First-principles data

Sr$_{3}$Ga$_{3}$N$_{5}$(010) (P$\bar{1}$, no. 2) (N termination above Sr) was studied in r²SCAN, where its empty surface states below conduction bottom equals 0.31 eV and its tensile surface stress averaged over directions equals 2.6 N/m.